Q: What does r²SCAN give for tavorite-type LiCoSO$_4$F?
A: The theoretical largest gap near E$_F$ is 1.699 eV and the theoretical highest occupied to lowest unoccupied eigenvalue gap is 1.699 eV.

Task: estimate the PBEsol0 result for Na$_2$CdGe$_2$S$_6$ (Cc).
Answer: theoretical largest gap near E$_F$ 4.048 eV and theoretical highest occupied to lowest unoccupied eigenvalue gap 4.048 eV

Q: What does rVV10 give for the point defect Si_Al (next to 1 Cl) in monoclinic Al₂Te₂ClI (Cm) (1 in 12)?
A: The theoretical largest gap near E$_F$ is 0.998 eV and the theoretical highest occupied to lowest unoccupied eigenvalue gap is 0.000 eV.

Q: What does HSE06 give for the Se$_{Sb}$ defect in ordered Ga$_{0.5}$Al$_{0.5}$P$_{0.75}$Sb$_{0.25}$ (Pm) (1 in every 4 substituted)?
A: The theoretical largest gap near E$_F$ is 1.303 eV and the theoretical highest occupied to lowest unoccupied eigenvalue gap is 0.000 eV.

Task: estimate the TM result for CuGa$_5$Te$_8$ (P-42m).
Answer: theoretical largest gap near E$_F$ 0.508 eV and theoretical highest occupied to lowest unoccupied eigenvalue gap 0.508 eV

Task: estimate the r²SCAN result for the Va$_{Cd}^{×}$ defect (site 1 of 4) in ordered CdSe$_{0.25}$Te$_{0.75}$ (Pc) (cell size N$_{atoms}$ = 32) (remark: doubtful: the moment doesn't fit the electron count, so bands are partly filled on this k-mesh).
Answer: theoretical largest gap near E$_F$ 1.205 eV and theoretical highest occupied to lowest unoccupied eigenvalue gap 0.000 eV

Q: What does PBEsol+SOC give for Mg2SiO4 (P-3m1)?
A: The theoretical largest gap near E$_F$ is 4.758 eV and the theoretical highest occupied to lowest unoccupied eigenvalue gap is 4.758 eV.
When Mg2SiO4 (forsterite, olivine, Pnma) is measured, the band gap is 8.8 eV (approximate).

Task: estimate the GGA-PBEsol result for ordered Mg$_{0.5}$Cd$_{0.25}$Zn$_{0.25}$S (P3m1).
Answer: theoretical largest gap near E$_F$ 1.679 eV and theoretical highest occupied to lowest unoccupied eigenvalue gap 1.679 eV